At the r²SCAN+rVV10 level, the (001) surface of FeGeO3 clinopyroxene (space group C2/c) (10.0 Å film) (remark: doubtful: it includes the strain energy of another functional's geometry) shows a surface energy σ of 1.36 J m⁻².

According to PET-MAD-S 1.6 (machine-learned potential), the (110) face of tetragonal Al4 Sc1 Y5 (space group P4/mmm, No. 123) (thickness t = 10.1 Å) has a surface energy σ of 1.18 J m⁻².

According to GGA-PBEsol, the (001) surface of IrSiTe (space group P21/c) (11.6 Å film) has a surface energy σ of 1.27 J m⁻².

According to PBEsol+D3(BJ), the (010) surface of Ca2PF (space group Pmmn) (10.6 Å film) (remark: doubtful: it includes the strain energy of another functional's geometry) has a surface energy σ of 1.09 J m⁻².

According to HSE, the (100) surface of Pb3Sn2S4Se (space group I4mm) (4.2 Å film) has a surface energy σ of 0.11 J m⁻².

At the r²SCAN level, the (11-20) face of hexagonal Se1 Te1 Tl1 Y1 (space group P-6m2, No. 187) (thickness t = 8.4 Å) shows a surface energy σ of 0.50 J m⁻².

According to GGA-PBEsol, the (10-10) face of D019 WIr3 (space group P63/mmc, No. 194) (thickness t = 19.0 Å) has a surface energy σ of 3.40 J m⁻².

At the r²SCAN+SOC level, the (100) face of monoclinic Ga1 La2 Pt1 (space group P21/m, No. 11) (thickness t = 5.7 Å) (remark: doubtful: it includes the strain energy of another functional's geometry) shows a surface energy σ of 0.81 J m⁻².

According to r²SCAN, the (100) face of tetragonal Ga2 Ti5 Zn1 (space group I4/mmm, No. 139) (thickness t = 7.9 Å) has a surface energy σ of 1.80 J m⁻².

According to AM05, the (100) face of monoclinic Au1 Pd5 (space group C2/m, No. 12) (thickness t = 4.5 Å) (remark: doubtful: it includes the strain energy of another functional's geometry) has a surface energy σ of 1.66 J m⁻².

At the r²SCAN+D3(BJ)-ATM level, the (100) surface of RhPdAs (space group P4/nmm) (9.6 Å film) shows a surface energy σ of 1.61 J m⁻².

According to HSE, the (010) face of orthorhombic Co1 Ir2 Sc3 (space group Cmmm, No. 65) (thickness t = 6.7 Å) (remark: doubtful: it includes the strain energy of another functional's geometry) has a surface energy σ of 1.93 J m⁻².